Compound & Case & Method & Remark & Result \\
\hline
amorphous SiO2 of low density & one triplet O2 molecule, at one cell's lowest site, centred 3.14 Å from the nearest atom of the undisturbed glass, closest contact O to O 3.15 Å, at rest & r2SCAN+rVV10 & the glass is a bond-switching model; the search can miss sites where the gas takes an electron or reacts & maximum guest harmonic frequency in the frozen-host approximation 1630 cm^-1; harmonic vibrational frequency of the guest's 2nd highest mode with the glass atoms frozen 70 cm^-1; guest harm. vib. freq. (3rd highest, glass fixed) 70 cm^-1; 4th highest guest harmonic frequency in the frozen-host approximation 60 cm^-1; 5th highest guest harmonic frequency in the frozen-host approximation 40 cm^-1; 6th highest guest harmonic frequency in the frozen-host approximation 30 cm^-1 \\
organosilicate glass (SiCOH) with CH3/Si = 2/3 (Si$_{27}$C$_{18}$O$_{45}$H$_{54}$ model) & one He atom, most stable site in a single supercell, center 2.83 Å from the nearest unperturbed host atom, shortest guest–host distance d(He–H) = 2.83 Å, static & r2SCAN+rVV10 & the glass is a bond-switching model & maximum guest harmonic frequency in the frozen-host approximation 70 cm^-1 \\